First-principles data

## a-InGaZnO (In:Ga:Zn = 2:1:3), O atom (bonded to 1 In and 2 Ga at 1.88 to 2.17 Å), melt-quench model no. 6, without defects
r²SCAN with semicore states results
remark: such values missed their lab check; a learned potential made the glass
nuclear quadrupole coupling constant C_Q of ¹⁷O: 4.81 MHz

## a-Ga-Zn-O (cation ratio Ga:Zn = 5:1), O atom (bonded to 2 Ga; 3.99 Å from the defect) at an O vacancy with one H 3.9 Å away (charge -1; as H on metal; the missing O was bonded to 2 Ga and 2 Zn; the metals nearest to the vacant site are Ga at 1.4 Å, Ga at 1.7 Å, Ga at 2.1 Å, Ga at 3.0 Å and Ga at 3.6 Å)
LAK on r²SCAN geometries results
remark: such values missed their lab check; a learned potential made the glass; metals trap two of the electrons
nuclear quadrupole coupling constant C_Q of ¹⁷O: 5.47 MHz

## a-InGaZnO (In:Ga:Zn = 3:2:1), O atom (bonded to 1 In and 3 Ga; to 3 Ga without the defect; 2.56 Å from the defect) at interstitial H (charge -1; as a hydroxyl; nearest metals Ga at 2.5 Å, Ga at 2.6 Å, Ga at 2.6 Å, In at 2.8 Å and In at 2.8 Å)
LAK on r²SCAN geometries results
remark: such values missed their lab check; a learned potential made the glass; it may ionize in a larger cell; metals trap two of the electrons, and in HSE06 such forms are almost never as stable as charge +1; includes a lasting rearrangement of the glass
nuclear quadrupole coupling constant C_Q of ¹⁷O: -3.23 MHz

## a-In-Ga-O (cation ratio In:Ga = 2:1), O atom (bonded to 3 In and 1 Ga; 3.23 Å from the defect) at an O vacancy holding two H (charge 0; as two H on metals; the missing O was bonded to 2 In and 1 Ga; nearest metals Ga at 1.9 Å, In at 2.0 Å, In at 2.1 Å, In at 3.4 Å and In at 3.8 Å)
DFT-r2SCAN results
remark: such values missed their lab check; a learned potential made the glass; the structure isn't a minimum in HSE06; includes a lasting rearrangement of the glass
nuclear quadrupole coupling constant C_Q of ¹⁷O: 1.42 MHz
quadrupolar asymmetry parameter ηQ: 0.42

## a-In-Ga-O (cation ratio In:Ga = 1:1), O atom (bonded to 2 In and 2 Ga; to 1 In and 2 Ga without the defect; 3.49 Å from the defect) at an O vacancy (charge 0; the missing O was bonded to 1 In and 2 Ga; nearest metals In at 1.3 Å, Ga at 1.6 Å, In at 3.5 Å, Ga at 3.5 Å and Ga at 3.5 Å)
HSE06 on r²SCAN geometries results
remark: such values missed their lab check; a learned potential made the glass; includes a lasting rearrangement of the glass; the sign means little, as η is near 1
nuclear quadrupole coupling constant C_Q of ¹⁷O: -2.91 MHz

## amorphous In-Ga-Zn oxide (In:Ga:Zn = 1:2:1), O atom (bonded to 1 In, 1 Ga and 2 Zn at 1.96 to 2.11 Å), defect-free, quenched sample 8
LAK on r²SCAN geometries results
remark: such values missed their lab check; a learned potential made the glass
nuclear quadrupole coupling constant C_Q of ¹⁷O: -1.00 MHz

## a-InGaZnO (In:Ga:Zn = 3:1:1), O atom (bonded to 2 In and 1 Zn; 3.52 Å from the defect) at an O vacancy with one H 3.9 Å away (charge -1; as H on metal; the missing O was bonded to 2 In and 1 Zn; the metals nearest to the vacant site are Ga at 1.1 Å, Zn at 1.8 Å, Zn at 2.0 Å, In at 3.3 Å and Zn at 3.4 Å)
DFT-r2SCAN results
remark: such values missed their lab check; a learned potential made the glass; it may ionize in a larger cell; metals trap two of the electrons, and in HSE06 such forms are almost never as stable as charge +1
nuclear quadrupole coupling constant C_Q of ¹⁷O: 4.41 MHz
quadrupolar asymmetry parameter ηQ: 0.34

## a-Ga-Zn-O (cation ratio Ga:Zn = 1:2), O atom (bonded to 2 Ga and 2 Zn; 3.29 Å from the defect) at interstitial H (charge +1; as a hydroxyl; nearest metals Zn at 2.5 Å, Zn at 2.5 Å, Zn at 2.5 Å, Zn at 2.8 Å and Zn at 2.8 Å)
HSE06 on r²SCAN geometries results
remark: such values missed their lab check; a learned potential made the glass
nuclear quadrupole coupling constant C_Q of ¹⁷O: 2.24 MHz